{"formula": "BaC6", "sg": "P63/mmc", "xc": "HSE", "theoretical energy band gap [eV]": 0.00, "observed": "band gap = 0 eV (a metal, no gap)"}